Calculated properties

Crystal; Symmetry; Case; Theory; Lowest ω_opt(Γ) (r2SCAN+U, < 0 if imaginary) [cm⁻¹]; Highest Γ-point phonon frequency without LO-TO splitting (r2SCAN+U) [cm⁻¹]; Lowest phonon frequency at cell-doubling wave vectors (r2SCAN+U, negative if imaginary) [cm⁻¹]; Imaginary soft-mode frequency from r2SCAN with a Hubbard U correction (most negative value, 0 if none) [cm⁻¹]; Upper limit of the r²SCAN+U phonon spectrum [cm⁻¹]; Average vibrational frequency from r2SCAN with a Hubbard U correction [cm⁻¹]
BaMn3O4; Pmmm, #47; element: O; harmonic phonons (r2SCAN+U, with PBEsol+U's Born charges); 92; 463; 52; 0; 544; 246